compound & system & functional & remark & ΔE$_{vac}$ vs. the unmodified surface (referenced to the potential deep in the slab) [eV] \\
\hline
hydroxylated monoclinic HfO$_2$ (001) surface with 7.6 bridging OH/nm², after uptake of 0.9 HCl/nm² & 1.05 nm² surface cell & rev-vdW-DF2//r²SCAN+rVV10 & - & 0.06 \\
Si(111):Cl (one Cl atop each top-layer Si atom) at an added Cl coverage of 3.5 per nm² & 1.15 nm² surface cell & rev-vdW-DF2//r²SCAN+rVV10 & a rebuilt layer, which a real surface needn't reach; r2SCAN+rVV10 missed its lab check on level shifts & 0.22 \\
β-Si$_3$N$_4$(0001) terminated by 6.0 NH$_2$ and 6.0 NH per nm², after substitution of 4.0 NH$_2$ per nm² by Br & 1.50 nm² surface cell & rev-vdW-DF2//r²SCAN+rVV10 & - & 1.58 \\